Relaxed structures from a DFT study of a Si vacancy near the interface of SiO2 on Si(111)

They can include metastable forms and reference structures, such as a clean host or a free molecule. Learned potentials proposed many of the starting structures, and made any amorphous part.

A periodic cell (H6O85Si181), relaxed in r2SCAN:
272
Lattice="11.5491 0 0 0 13.3358 0 -0.2515 0.7446 30.4363" pbc="T T T"
Si 9.512 3.589 0.432
Si 7.776 0.194 0.621
Si 2.037 3.479 0.675
Si 0.051 6.84 0.687
Si 3.773 6.9 0.72
Si 1.85 10.227 0.686
Si 5.644 10.306 0.68
Si 9.631 10.259 0.676
Si 3.762 0.361 0.758
Si 5.689 3.539 0.798
Si 7.637 6.802 0.813
Si 11.502 2.375 0.868
Si 7.628 9.125 1.335
Si 7.68 2.43 1.383
Si 9.637 5.742 1.431
Si 1.809 12.434 1.447
Si 1.917 5.703 1.498
Si 3.781 9.129 1.502
Si 11.511 9.064 1.455
Si 5.748 12.495 1.477
Si 9.768 12.454 1.477
Si 5.682 5.765 1.558
Si 3.834 2.458 1.752
Si 11.497 2.318 3.49
Si 7.64 9.082 3.733
Si 7.679 2.406 3.766
Si 1.882 5.706 3.844
Si 9.613 5.717 3.787
Si 3.795 9.082 3.846
Si 11.498 9.072 3.813
Si 1.885 12.407 3.794
Si 5.731 12.438 3.832
Si 9.584 12.4 3.803
Si 5.703 5.751 3.889
Si 3.807 2.416 4.034
Si 9.612 1.3 4.533
Si 11.504 4.524 4.502
Si 1.815 1.292 4.579
Si 7.664 4.631 4.572
Si 1.864 7.948 4.601
Si 5.732 7.986 4.614
Si 9.561 7.958 4.566
Si 3.806 11.308 4.618
Si 7.651 11.286 4.581
Si 11.506 11.297 4.606
Si 5.77 1.305 4.653
Si 3.794 4.652 4.71
Si 9.589 1.315 6.913
Si -0.048 4.599 6.891
Si 7.66 4.646 6.936
Si 9.565 7.971 6.941
Si 7.653 11.298 6.947
Si 1.835 1.302 6.955
Si 5.749 1.303 6.996
Si 3.796 4.654 7.036
Si 1.87 7.967 6.953
Si 5.73 7.992 6.974
Si -0.054 11.305 6.961
Si 3.795 11.315 6.98
Si 3.786 0.211 7.749
Si 5.743 3.538 7.749
Si 9.574 3.529 7.722
Si -0.056 6.837 7.703
Si 1.86 10.188 7.745
Si 7.674 13.522 7.736
Si 1.856 3.524 7.755
Si 3.797 6.884 7.769
Si 7.644 6.865 7.757
Si 5.725 10.211 7.765
Si 9.573 10.192 7.752
Si 11.473 13.524 7.763
Si 1.857 3.545 10.11
Si 5.744 3.547 10.096
Si 9.568 3.55 10.078
Si -0.048 6.865 10.08
Si 3.794 6.884 10.118
Si 7.639 6.88 10.128
Si 1.847 10.191 10.1
Si 5.719 10.218 10.125
Si 9.569 10.21 10.122
Si 7.651 13.53 10.096
Si 11.463 13.534 10.126
Si 3.785 13.553 10.125
Si -0.079 2.434 10.879
Si 7.661 2.416 10.872
Si 3.805 2.467 10.872
Si 1.873 5.766 10.909
Si 5.704 5.758 10.91
Si 9.578 5.773 10.879
Si -0.075 9.077 10.924
Si 3.78 9.108 10.885
Si 7.644 9.11 10.916
Si 1.847 12.412 10.873
Si 5.718 12.44 10.915
Si 9.539 12.427 10.949
Si -0.078 2.449 13.226
Si 7.668 2.423 13.225
Si 3.812 2.506 13.223
Si 9.593 5.791 13.235
Si 3.769 9.119 13.229
Si 1.831 12.406 13.221
Si 1.883 5.782 13.282
Si 5.693 5.758 13.274
Si -0.094 9.085 13.312
Si 7.643 9.125 13.281
Si 5.709 12.449 13.291
Si 9.506 12.447 13.327
Si 1.885 1.331 13.844
Si 7.669 4.657 13.935
Si 5.712 1.37 14.005
Si -0.045 4.663 14.039
Si 5.698 8.006 13.966
Si 3.765 11.329 14.031
Si 9.574 1.351 14.114
Si 1.87 8.006 14.072
Si 9.515 7.975 14.137
Si 11.429 11.328 14.058
Si 3.772 4.689 14.192
Si 7.592 11.315 14.188
Si 1.915 1.318 16.13
Si 5.699 1.396 16.348
Si 7.691 4.639 16.251
Si 5.685 8.019 16.289
Si -0.011 4.682 16.395
Si 1.876 8.034 16.437
Si 3.722 11.333 16.385
Si 11.357 11.337 16.419
Si 9.594 1.39 16.511
Si 9.474 7.922 16.54
Si 7.544 11.302 16.618
Si 3.771 4.709 16.653
Si 3.786 13.575 17.048
Si 1.744 10.281 17.138
Si 0.049 13.594 17.069
Si 7.588 13.623 17.145
Si 1.821 3.411 17.181
Si 5.804 3.618 17.171
Si 9.609 3.665 17.248
Si 7.446 6.766 17.175
Si -0.04 6.906 17.178
Si 3.839 7.036 17.336
Si 5.537 10.144 17.281
Si 9.487 10.138 17.339
H 3.728 13.637 18.531
O 6.924 6.433 18.731
O 0.509 13.747 18.656
O 7.363 0.526 18.763
O 1.569 2.921 18.757
O 6.16 3.839 18.78
O 1.584 10.386 18.771
O 9.717 3.919 18.887
O 4.107 7.446 18.941
O 5.193 9.864 18.894
O 9.569 9.932 18.994
Si 0.118 6.864 19.511
Si 1.139 1.587 19.579
Si 6.563 5.14 19.673
H 1.148 5.892 19.949
Si 4.478 8.754 19.867
O 10.185 6.324 20.014
O 7.942 11.652 20.018
O 0.521 8.346 20.096
Si 7.947 13.257 20.124
Si 9.518 4.845 20.216
Si 1.542 9.614 20.187
O 2.387 0.987 20.411
Si 8.885 10.394 20.389
O 9.445 13.786 20.351
O 7.924 4.873 20.511
O 3.074 9.22 20.526
O 0.004 1.946 20.666
O 5.289 5.353 20.664
O 5.474 8.545 21.149
O 7.946 9.274 21.075
O 1.04 10.659 21.314
O 7.053 13.712 21.348
Si 10.537 0.941 21.423
O 10.232 4.237 21.515
O 9.989 10.788 21.488
O 4.62 1.29 21.625
Si 3.032 1.428 21.818
Si 6.649 9.235 22.048
O 11.339 12.982 21.959
O 2.676 2.981 22.144
Si -0.183 11.369 22.091
Si 5.133 5.574 22.263
Si 5.975 0.898 22.385
O 1.356 7.082 22.516
O 9.879 1.849 22.601
O 6.579 6.183 22.638
O 6.236 10.717 22.575
O 3.879 6.525 22.689
Si 10.421 3.371 22.856
H 0.587 7.506 22.902
O 5.023 4.208 23.129
O 2.47 13.861 23.061
O 6.61 2.149 23.163
O 0.394 3.243 23.303
Si 1.958 3.453 23.525
Si 2.479 6.492 23.526
O 7.017 8.497 23.462
O 5.646 13.097 23.457
O -0.076 11.034 23.662
O 2.246 4.959 23.933
Si 6.031 11.611 23.908
Si 6.972 6.968 23.98
Si 6.007 3.329 24.062
O 9.727 4.141 24.078
O 8.394 6.43 24.571
Si 2.28 0.894 24.651
O 2.465 2.498 24.734
O 7.237 4.144 24.673
O 4.784 11.129 24.812
O 7.358 11.674 24.849
O 2.348 7.28 24.946
Si 8.635 4.863 24.983
O 5.76 6.657 25.03
O 2.245 11.134 24.974
Si 0.677 10.781 25.062
O 0.802 13.918 25.213
O 5.177 2.769 25.327
O 0.602 9.203 25.357
H 9.915 13.489 25.429
O 3.395 13.404 25.492
Si 3.554 11.792 25.63
Si 1.463 8.038 26.067
Si 11.176 13.277 26.138
O 0.013 11.691 26.229
Si 7.551 11.924 26.439
O 9.043 4.733 26.539
Si 5.735 6.278 26.609
O 7.505 13.493 26.816
Si 5.195 3.226 26.877
O 0.332 7.181 26.88
O 8.953 11.262 26.9
O 5.856 4.707 26.961
O 7.036 7.062 27.122
O 2.479 8.606 27.193
O 6.373 11.197 27.24
O 3.77 11.459 27.204
O 4.36 6.773 27.268
O 3.723 3.274 27.498
O 8.56 2.384 27.599
O 11.034 13.936 27.633
O 6.002 2.14 27.75
O 10.924 3.303 27.767
Si 9.371 3.76 27.785
O 10.649 9.37 27.838
Si 7.387 1.339 27.907
Si 10.919 7.773 28.05
Si 3.759 8.06 28.019
O 4.89 9.206 28.043
Si 5.027 10.811 28
O 1.576 1.947 28.058
O 9.477 7.042 28.063
Si 9.321 10.263 28.113
Si 7.976 7.613 28.278
O 8.084 9.225 28.292
Si 0.009 1.942 28.399
Si 2.827 2.72 28.701
O 9.015 4.429 29.222
O 7.494 0.764 29.415
O 2.284 4.008 29.54
O 0.051 7.528 29.49
O 3.368 7.646 29.518
O 9.475 11.124 29.464
O 5.114 11.342 29.514
O 3.593 1.606 29.615
O 7.273 7.169 29.647
H 1.635 10.929 29.631
H 5.284 4.298 29.752
O 11.286 1.99 30.024

A periodic cell (H6O85Si181), relaxed in r2SCAN:
272
Lattice="11.5491 0 0 0 13.3358 0 -0.2515 0.7446 30.4363" pbc="T T T"
Si 0.466 0.873 0.303
Si 9.234 3.714 0.524
Si 7.513 0.129 0.635
Si 1.836 10.301 0.647
Si 9.648 10.355 0.644
Si 3.89 0.349 0.739
Si 1.749 3.054 0.676
Si 0.028 6.849 0.691
Si 3.609 6.782 0.71
Si 5.585 10.241 0.673
O 10.502 0.481 0.831
Si 5.576 3.604 0.819
Si 7.584 6.83 0.822
Si 7.637 9.18 1.316
Si 1.913 12.588 1.317
Si 7.522 2.384 1.415
Si 11.503 9.123 1.444
Si 9.514 12.623 1.45
Si 1.752 5.456 1.462
Si 9.605 5.809 1.503
Si 3.684 9.069 1.464
Si 5.659 12.415 1.539
Si 5.606 5.818 1.569
Si 3.757 2.429 1.766
Si 11.457 2.523 3.578
Si 7.612 9.154 3.725
Si 1.836 12.549 3.725
Si 7.636 2.451 3.802
Si 1.814 5.724 3.822
Si 3.743 9.139 3.817
Si 11.472 9.139 3.801
Si 9.548 12.521 3.808
Si 5.652 5.815 3.901
Si 9.582 5.781 3.86
Si 5.68 12.479 3.877
Si 3.757 2.455 4.049
Si 11.481 11.386 4.545
Si 1.737 1.402 4.614
Si 9.614 1.415 4.572
Si 11.464 4.612 4.644
Si 7.612 4.691 4.582
Si 1.83 7.983 4.568
Si 9.529 8.038 4.568
Si 5.691 8.062 4.598
Si 3.718 11.381 4.586
Si 7.63 11.362 4.578
Si 5.722 1.355 4.675
Si 3.743 4.702 4.7
Si 9.546 1.371 6.939
Si 7.626 4.698 6.947
Si 1.841 8.012 6.932
Si 9.541 8.036 6.947
Si 7.631 11.358 6.945
Si 11.474 11.375 6.92
Si 5.717 1.349 7.016
Si 1.815 1.352 6.979
Si 3.761 4.703 7.031
Si 11.466 4.693 6.986
Si 5.7 8.052 6.961
Si 3.749 11.372 6.957
Si 9.539 3.584 7.748
Si 7.615 6.924 7.748
Si 11.467 6.922 7.744
Si 1.825 10.238 7.722
Si 5.69 10.273 7.741
Si 9.557 10.259 7.739
Si 7.642 0.236 7.758
Si 11.444 0.244 7.767
Si 3.758 0.256 7.766
Si 1.83 3.576 7.776
Si 5.708 3.589 7.753
Si 3.77 6.935 7.756
Si 3.773 0.256 10.137
Si 1.846 3.587 10.125
Si 5.725 3.591 10.1
Si 9.544 3.594 10.097
Si -0.063 6.931 10.107
Si 3.778 6.929 10.108
Si 7.622 6.929 10.121
Si 1.827 10.237 10.084
Si 5.7 10.268 10.107
Si 9.559 10.263 10.114
Si 7.63 13.57 10.113
Si 11.447 13.574 10.13
Si 3.793 2.506 10.884
Si 7.639 2.458 10.883
Si 11.455 2.475 10.882
Si 1.86 5.812 10.907
Si 5.69 5.803 10.904
Si 9.562 5.822 10.877
Si -0.088 9.137 10.936
Si 3.764 9.154 10.868
Si 7.63 9.162 10.9
Si 1.834 12.452 10.874
Si 5.703 12.478 10.928
Si 9.525 12.471 10.958
Si -0.082 2.481 13.228
Si 3.814 2.535 13.234
Si 7.66 2.456 13.233
Si 9.587 5.826 13.228
Si 3.764 9.154 13.214
Si 1.832 12.438 13.224
Si 1.88 5.815 13.275
Si 5.691 5.793 13.269
Si -0.094 9.13 13.316
Si 7.64 9.165 13.269
Si 5.707 12.48 13.3
Si 9.505 12.48 13.336
Si 1.883 1.363 13.845
Si 7.668 4.691 13.935
Si 5.696 8.042 13.949
Si 5.713 1.397 14.022
Si -0.05 4.697 14.031
Si 3.766 11.356 14.034
Si 9.57 1.383 14.118
Si 1.87 8.036 14.059
Si 9.514 8.01 14.121
Si -0.116 11.366 14.069
Si 3.771 4.722 14.185
Si 7.591 11.349 14.194
Si 1.925 1.341 16.131
Si 7.707 4.66 16.251
Si 5.695 8.043 16.27
Si 5.714 1.414 16.367
Si -0.005 4.71 16.386
Si 1.889 8.047 16.42
Si 3.742 11.347 16.388
Si 11.382 11.361 16.429
Si 9.603 1.41 16.514
Si 9.485 7.948 16.518
Si 3.78 4.73 16.64
Si 7.556 11.329 16.624
Si 3.796 13.59 17.046
Si 1.77 10.285 17.129
Si 0.061 13.62 17.072
Si 1.827 3.44 17.172
Si 5.814 3.644 17.162
Si 7.461 6.795 17.152
Si -0.034 6.933 17.172
Si 7.605 13.646 17.176
Si 9.629 3.681 17.254
Si 3.855 7.051 17.319
Si 5.561 10.155 17.289
Si 9.505 10.159 17.315
H 3.738 13.64 18.527
O 6.945 6.478 18.713
O 0.518 13.781 18.66
O 7.411 0.541 18.802
O 1.561 2.964 18.751
O 6.169 3.878 18.77
O 1.647 10.342 18.766
O 9.76 3.912 18.897
O 4.134 7.443 18.926
O 5.248 9.85 18.905
O 9.597 9.929 18.964
Si 0.174 6.846 19.502
Si 1.172 1.617 19.57
Si 6.593 5.18 19.648
H 1.218 5.863 19.875
Si 4.54 8.726 19.87
O 10.262 6.297 20.047
O 7.991 11.655 20.028
O 0.603 8.307 20.127
Si 9.55 4.837 20.225
Si 1.616 9.584 20.186
Si 8.007 13.26 20.154
O 2.462 1.026 20.345
Si 8.927 10.383 20.365
O 9.503 13.797 20.384
O 7.954 4.905 20.476
O 3.147 9.203 20.547
O 0.076 1.944 20.707
O 5.339 5.404 20.659
O 8.007 9.246 21.048
O 5.549 8.476 21.14
O 1.112 10.649 21.29
O 10.05 10.77 21.442
O 7.139 13.7 21.407
Si 10.612 0.926 21.453
O 4.703 1.291 21.576
O 10.184 4.206 21.556
Si 3.111 1.413 21.763
Si 6.731 9.158 22.041
O -0.145 12.95 21.959
Si -0.126 11.336 22.055
O 2.745 2.944 22.158
Si 5.223 5.54 22.266
Si 5.997 0.828 22.402
O 1.421 6.847 22.535
O 6.292 10.619 22.589
O 9.994 1.818 22.665
O 6.682 6.102 22.672
O 3.975 6.475 22.743
Si 10.472 3.365 22.892
H 0.633 7.263 22.892
O 5.141 4.125 23.045
O 2.556 13.787 22.96
O 6.598 2 23.319
O 0.466 3.369 23.274
O 7.153 8.415 23.443
O 5.57 12.969 23.373
Si 2.033 3.4 23.546
Si 2.574 6.378 23.574
O -0.044 10.94 23.609
Si 6.03 11.53 23.895
O 2.46 4.848 24.045
Si 7.061 6.903 24.008
Si 6.029 3.28 24.089
O 9.784 4.072 24.159
Si 2.292 0.761 24.545
O 2.436 2.358 24.717
O 7.288 4.035 24.729
O 8.433 6.329 24.69
O 4.804 11.011 24.808
O 2.269 10.965 24.95
O 7.338 11.678 24.853
O 5.806 6.649 25.024
O 2.376 7.201 24.967
Si 0.693 10.647 25.003
O 0.79 13.725 24.993
Si 8.677 4.753 25.08
O 5.094 2.891 25.344
O 0.578 9.071 25.294
H 9.906 13.34 25.308
O 3.381 13.274 25.417
Si 3.556 11.671 25.599
Si 11.19 13.133 25.977
Si 1.462 7.961 26.06
O 0.015 11.556 26.156
Si 7.528 11.898 26.447
O 9.086 4.552 26.643
Si 5.757 6.336 26.613
O 7.488 13.466 26.839
Si 5.228 3.324 26.891
O 0.332 7.125 26.899
O 8.937 11.234 26.889
O 5.945 4.778 26.995
O 7.002 7.204 27.131
O 4.355 6.785 27.242
O 2.457 8.584 27.179
O 6.362 11.14 27.244
O 3.761 11.399 27.185
O 11.139 13.821 27.449
O 3.793 3.408 27.586
O 6.067 2.207 27.68
O 10.652 9.353 27.808
O 1.748 1.833 27.869
O 8.635 2.248 27.864
O 11.023 3.134 27.864
Si 9.481 3.609 27.9
Si 7.351 1.29 27.952
O 9.449 7.037 28.024
Si 10.903 7.754 28.035
Si 3.718 8.034 28.032
Si 5.01 10.784 28.017
O 4.842 9.183 28.134
Si 9.356 10.279 28.12
Si 0.193 1.723 28.318
Si 7.976 7.652 28.303
O 8.125 9.256 28.414
Si 2.88 2.667 28.67
O 9.232 4.352 29.351
O 9.56 11.194 29.432
O 7.245 14 29.433
O -0.003 7.531 29.494
O 3.283 7.557 29.501
O 5.096 11.361 29.515
O 3.701 1.589 29.583
O 2.159 3.819 29.566
H 1.592 10.953 29.592
O 7.294 7.142 29.663
H 5.226 4.353 29.769

A periodic cell (H6O85Si181, charge +1, net moment 1 μB), relaxed in r2SCAN:
272
Lattice="11.5491 0 0 0 13.3358 0 -0.2515 0.7446 30.4363" pbc="T T T"
Si 9.507 3.595 0.427
Si 7.715 0.199 0.606
Si 3.804 0.38 0.745
Si 2.036 3.48 0.66
Si 0.047 6.847 0.673
Si 3.767 6.898 0.707
Si 1.859 10.225 0.661
Si 9.625 10.244 0.651
Si 5.639 10.308 0.667
Si 5.688 3.555 0.785
Si 7.635 6.804 0.804
Si 11.5 2.377 0.862
Si 7.623 9.129 1.327
Si 7.671 2.439 1.375
Si 9.636 5.75 1.425
Si 11.515 9.077 1.443
Si 1.932 12.419 1.44
Si 1.912 5.703 1.489
Si 3.783 9.125 1.493
Si 9.626 12.429 1.484
Si 5.736 12.493 1.483
Si 5.679 5.776 1.552
Si 3.838 2.475 1.745
Si 11.494 2.317 3.485
Si 7.637 9.087 3.724
Si 7.671 2.409 3.756
Si 1.877 5.707 3.833
Si 9.61 5.723 3.779
Si 3.79 9.083 3.835
Si 11.496 9.076 3.8
Si 1.891 12.412 3.782
Si 5.724 12.44 3.834
Si 9.569 12.407 3.809
Si 5.698 5.756 3.881
Si 3.805 2.421 4.025
Si 9.608 1.309 4.53
Si 11.502 4.524 4.495
Si 1.817 1.296 4.572
Si 7.663 4.637 4.566
Si 1.861 7.95 4.593
Si 5.732 7.993 4.609
Si 9.56 7.963 4.558
Si 3.806 11.307 4.621
Si 7.643 11.288 4.588
Si 11.507 11.303 4.584
Si 5.768 1.311 4.652
Si 3.792 4.659 4.704
Si 1.831 1.305 6.947
Si 9.582 1.319 6.908
Si -0.054 4.601 6.884
Si 7.655 4.651 6.928
Si 1.864 7.97 6.944
Si 9.562 7.976 6.932
Si -0.058 11.312 6.943
Si 7.645 11.301 6.949
Si 5.744 1.307 6.992
Si 3.79 4.658 7.029
Si 5.724 7.996 6.967
Si 3.79 11.317 6.978
Si 3.784 0.214 7.747
Si 7.67 0.191 7.735
Si 1.853 3.527 7.749
Si 5.74 3.544 7.746
Si 9.571 3.534 7.719
Si -0.059 6.839 7.698
Si 1.854 10.192 7.739
Si 9.573 10.197 7.745
Si 11.47 0.192 7.757
Si 3.794 6.889 7.764
Si 7.643 6.871 7.752
Si 5.722 10.213 7.768
Si 1.851 3.548 10.103
Si 5.738 3.551 10.091
Si 9.562 3.553 10.073
Si -0.054 6.869 10.074
Si 3.788 6.887 10.112
Si 7.634 6.883 10.122
Si 1.839 10.195 10.093
Si 5.713 10.22 10.123
Si 9.565 10.214 10.114
Si 7.645 13.533 10.093
Si 11.458 13.537 10.12
Si 3.779 13.557 10.12
Si -0.082 2.438 10.876
Si 7.657 2.421 10.871
Si 3.802 2.472 10.87
Si 1.87 5.77 10.905
Si 5.701 5.763 10.907
Si 9.576 5.778 10.876
Si -0.077 9.081 10.923
Si 3.775 9.112 10.883
Si 7.644 9.115 10.914
Si 1.844 12.416 10.871
Si 5.715 12.444 10.915
Si 9.537 12.431 10.948
Si 7.662 2.426 13.221
Si -0.084 2.452 13.221
Si 3.807 2.511 13.22
Si 9.588 5.794 13.229
Si 3.762 9.122 13.225
Si 1.825 12.409 13.217
Si 1.877 5.785 13.276
Si 5.687 5.762 13.27
Si -0.1 9.088 13.308
Si 7.639 9.129 13.277
Si 5.704 12.452 13.288
Si 9.499 12.45 13.324
Si 1.883 1.336 13.843
Si 7.667 4.662 13.933
Si 5.709 1.375 14.007
Si -0.047 4.666 14.037
Si 5.696 8.011 13.965
Si 3.762 11.333 14.031
Si 9.572 1.355 14.114
Si 1.868 8.009 14.072
Si 9.513 7.978 14.138
Si 11.427 11.331 14.06
Si 3.77 4.694 14.194
Si 7.59 11.319 14.19
Si 1.91 1.319 16.128
Si 7.686 4.64 16.247
Si 5.691 1.399 16.347
Si 5.679 8.021 16.285
Si -0.015 4.686 16.392
Si 1.868 8.036 16.435
Si 3.716 11.336 16.382
Si 11.35 11.338 16.418
Si 9.588 1.394 16.508
Si 9.471 7.922 16.537
Si 7.539 11.305 16.618
Si 3.764 4.712 16.651
Si 1.742 10.285 17.142
Si 0.048 13.597 17.07
Si 3.782 13.578 17.052
Si 7.586 13.629 17.148
Si 1.818 3.412 17.184
Si 5.803 3.623 17.172
Si 7.444 6.77 17.175
Si -0.042 6.908 17.184
Si 9.61 3.671 17.25
Si 3.836 7.042 17.338
Si 5.535 10.148 17.285
Si 9.486 10.138 17.342
H 3.724 13.639 18.534
O 6.922 6.438 18.726
O 0.506 13.75 18.653
O 7.358 0.531 18.761
O 1.563 2.923 18.755
O 6.159 3.845 18.777
O 1.583 10.39 18.771
O 9.716 3.927 18.884
O 4.104 7.451 18.939
O 5.189 9.867 18.892
O 9.568 9.926 18.99
Si 0.117 6.868 19.519
Si 1.133 1.59 19.583
Si 6.562 5.146 19.674
H 1.149 5.895 19.948
Si 4.476 8.757 19.871
O 10.184 6.33 20.011
O 7.945 11.652 19.997
O 0.52 8.351 20.094
Si 7.941 13.256 20.122
Si 9.517 4.85 20.218
Si 1.54 9.621 20.191
O 2.38 0.988 20.411
Si 8.882 10.395 20.386
O 9.436 13.793 20.35
O 7.923 4.878 20.507
O 3.072 9.226 20.525
O -0.007 1.951 20.661
O 5.286 5.362 20.658
O 5.474 8.544 21.146
O 7.942 9.278 21.07
O 1.037 10.667 21.314
O 7.039 13.695 21.344
Si 10.529 0.946 21.424
O 10.232 4.24 21.513
O 9.987 10.794 21.481
O 4.611 1.284 21.623
Si 3.025 1.426 21.822
Si 6.648 9.237 22.048
O 11.333 12.987 21.956
O 2.672 2.98 22.144
Si 11.361 11.376 22.091
Si 5.131 5.58 22.259
Si 5.968 0.894 22.382
O 1.349 7.079 22.512
O 9.873 1.855 22.601
O 6.578 6.187 22.634
O 6.227 10.719 22.569
O 3.876 6.528 22.681
Si 10.418 3.375 22.856
H 0.579 7.498 22.902
O 6.61 2.15 23.146
O 5.024 4.21 23.117
O 2.457 13.861 23.063
O 0.391 3.247 23.302
Si 1.955 3.455 23.526
Si 2.477 6.492 23.52
O 7.019 8.5 23.461
O 5.639 13.099 23.459
O -0.085 11.04 23.66
O 2.248 4.96 23.932
Si 6.022 11.611 23.903
Si 6.005 3.328 24.048
Si 6.97 6.97 23.979
O 9.723 4.147 24.074
O 8.386 6.428 24.58
Si 2.272 0.895 24.653
O 2.456 2.499 24.735
O 7.233 4.138 24.672
O 4.777 11.128 24.809
O 7.351 11.669 24.841
O 2.349 7.284 24.938
Si 8.629 4.86 24.984
O 5.751 6.662 25.023
O 2.237 11.135 24.971
Si 0.669 10.781 25.059
O 0.796 13.921 25.227
O 5.166 2.762 25.304
O 0.594 9.201 25.349
H 9.908 13.492 25.439
O 3.389 13.405 25.491
Si 3.547 11.793 25.625
Si 1.46 8.039 26.057
Si 11.17 13.273 26.145
O 0.006 11.686 26.23
Si 7.543 11.922 26.428
O 9.044 4.716 26.539
Si 5.722 6.275 26.599
O 7.496 13.49 26.807
Si 5.176 3.221 26.852
O 5.831 4.703 26.946
O 0.332 7.177 26.871
O 8.947 11.261 26.888
O 7.028 7.046 27.12
O 2.472 8.611 27.187
O 6.37 11.193 27.236
O 3.763 11.459 27.2
O 4.352 6.777 27.262
O 3.7 3.26 27.471
O 8.552 2.374 27.618
O 11.025 13.919 27.648
O 5.988 2.143 27.729
O 10.918 3.286 27.802
Si 9.366 3.749 27.789
O 10.645 9.365 27.825
Si 7.366 1.336 27.896
Si 10.916 7.768 28.035
Si 3.75 8.064 28.01
Si 5.021 10.813 27.992
O 1.567 1.92 28.1
O 9.474 7.036 28.054
O 4.882 9.208 28.051
Si 9.316 10.256 28.093
Si 7.973 7.606 28.266
O 8.08 9.218 28.279
Si -0.003 1.917 28.423
Si 2.828 2.715 28.692
O 9.005 4.433 29.222
O 7.447 0.756 29.406
O 9.473 11.117 29.448
O 2.291 4.008 29.531
O 0.045 7.529 29.481
O 3.356 7.644 29.511
O 5.109 11.351 29.507
O 3.628 1.621 29.605
O 7.275 7.17 29.643
H 1.647 10.927 29.607
H 5.282 4.313 29.74
O 11.267 1.957 30.055
